Calculated properties

Within PBEsol, the (001) face of Pd₂Te (space group I4/mmm) (12.3 Å thick film) is found to have a near-Fermi-level density of states (DOS, window half-width ≈ 0.2 eV) of 0.526 states/eV per atom.
Within PBEsol, the (100) surface of YRhPO (space group P4/nmm) (7.8 Å film) is found to have a near-Fermi-level density of states (DOS, window half-width ≈ 0.2 eV) of 0.222 states/eV per atom.
Within r2SCAN, a (10-10)-oriented film of Zr₆CuAs₂ (roughly 13 angstroms thick, using the ordered phase's crystallographic axes, outermost zirconium atoms replaced by hafnium) is found to have a near-Fermi-level density of states (DOS, window half-width ≈ 0.2 eV) of 0.892 states/eV per atom.
The (11-20) surface of MgCo4Ga3 (space group R-3m) (8.1 Å film) was studied in r2SCAN, where its near-Fermi-level density of states (DOS, window half-width ≈ 0.2 eV) equals 0.767 states/eV per atom.
Sc₃Te₂S₂ (space group C2/m) was studied in HSE12s, where its near-Fermi-level density of states (DOS, window half-width ≈ 0.2 eV) equals 0.253 states/eV per atom.
The (10-10) face of Sc₃Pt₃CuGe₂ (space group P-62m) (5.7 Å thick film) was studied in r2SCAN, where its near-Fermi-level density of states (DOS, window half-width ≈ 0.2 eV) equals 0.681 states/eV per atom.
Within optPBE-vdW, the (010) face of Ag₅Cu₄ (space group Fmmm) (6.1 Å thick film) (remark: doubtful) is found to have a near-Fermi-level density of states (DOS, window half-width ≈ 0.2 eV) of 0.389 states/eV per atom.
Ag₈Sb (space group I4/mmm) was studied in optPBE-vdW, where its near-Fermi-level density of states (DOS, window half-width ≈ 0.2 eV) equals 0.272 states/eV per atom.
Mg₆Y₂Zr (space group P6/mmm) was studied in v2-sregTM, where its near-Fermi-level density of states (DOS, window half-width ≈ 0.2 eV) equals 0.945 states/eV per atom.
The (001) face of Ba₇GaBi₂O₂ (space group I4/mmm) (14.4 Å thick film) was studied in optPBE-vdW, where its near-Fermi-level density of states (DOS, window half-width ≈ 0.2 eV) equals 0.609 states/eV per atom.
Within HSE06, the (10-11) face of Ru₄Ir (space group R-3m) (9.2 Å thick film) is found to have a near-Fermi-level density of states (DOS, window half-width ≈ 0.2 eV) of 0.975 states/eV per atom.
The (100) face of TaVGe (space group P4/nmm) (8.9 Å thick film) was studied in MGGAC, where its near-Fermi-level density of states (DOS, window half-width ≈ 0.2 eV) equals 0.649 states/eV per atom.
The (010) face of ZrTaC₂ (space group Pmmn) (6.8 Å thick film) was studied in r2SCAN, where its near-Fermi-level density of states (DOS, window half-width ≈ 0.2 eV) equals 0.284 states/eV per atom.
Within PBEsol, the (10-10) face of TiMoN₂ (space group P-3m1) (4.9 Å thick film) is found to have a near-Fermi-level density of states (DOS, window half-width ≈ 0.2 eV) of 0.559 states/eV per atom.
Within r2SCAN, the (101) surface of CoIn2 (space group I4/mcm) (8.4 Å film) is found to have a near-Fermi-level density of states (DOS, window half-width ≈ 0.2 eV) of 0.810 states/eV per atom.
Within PBEsol, NbMo₂ (space group I4/mmm) is found to have a near-Fermi-level density of states (DOS, window half-width ≈ 0.2 eV) of 0.477 states/eV per atom, an average electron speed at the Fermi level of 7.793 10⁵ m/s, a G_H of 105.1 GPa, a VRH-averaged elastic modulus E of 276.4 GPa, a C11 of 441.5 GPa and a C12 of 155.0 GPa.